DFT results

Within DFT (r2SCAN), cubic BN (F-43m) doped with Ge on 1.56% of the B sites (1.3×10²¹ cm⁻³) (periodic neutral impurities, r2SCAN lattice of the undoped host, spin-orbit coupling neglected) (remark: the same calculation in HSE06 missed its lab check) is found to have a calculated band-gap change ΔEg for jellium electron doping of the pure host to the same carrier concentration of -0.011 eV, an electron effective mass from the plasma frequency (undoped host in jellium, same n) of 0.417 m_0 and an unscreened Drude plasma energy with the dopants replaced by jellium at the same free-electron density of 2.10 eV.
InAlP2 (space group P-4m2) in which Mg replaces 6.25% of the Al atoms (6.8×10²⁰ cm⁻³) (neutral dopants arranged periodically in an ordered alloy, fixed undoped r2SCAN cell, without spin-orbit interaction) was studied in TASK on r2SCAN geometries (remark: the same calculation in HSE06 missed its lab check; the band edge that is followed isn't the host's outermost in this method), where its calculated carrier-induced bandgap shift at matched hole density (undoped host, uniform neutralising background) equals 0.032 eV.
Within LAK on r2SCAN geometries, heavily carbon-doped InN (P63mc, 6.25% of the indium replaced, 2.0×10²¹ dopant atoms/cm³) (dopants neutral and periodically arranged, cell fixed at undoped r2SCAN, Wyckoff site symmetry m, no SOC) (remark: the same calculation in HSE06 missed its lab check; the host is distorted throughout the cell) is found to have a calculated band-gap change ΔEg for jellium electron doping of the pure host to the same carrier concentration of -0.041 eV, a blue shift of the absorption edge of the undoped host at the same electron concentration in jellium of 2.250 eV, an electron effective mass from the plasma frequency (undoped host in jellium, same n) of 0.556 m_0 and an unscreened Drude plasma energy with the dopants replaced by jellium at the same free-electron density of 2.23 eV.
Within r2SCAN on r2SCAN+rVV10 geometries, R3m γ-InSe with 6.25% Zn_In (Zn concentration 1.1×10²¹ cm⁻³) (3D bulk layered phase, charge-neutral ordered dopants, site bonded to 3 Se and 1 In, lower half of its layer along z, undoped r2SCAN+rVV10 cell, 3m dopant site, no spin-orbit) (remark: the same calculation in HSE06 missed its lab check; another form is close in energy, and other methods may prefer it) is found to have a calculated carrier-induced bandgap shift at matched hole density (undoped host, uniform neutralising background) of 0.034 eV, an increase in the absorption threshold energy on adding the same number of holes to the undoped host in jellium of 0.919 eV, a m*h,opt of the undoped host at matched carrier density with jellium compensation of 0.675 m_0 and a ħω_p (unscreened, undoped host with jellium background, equal hole density) of 1.47 eV.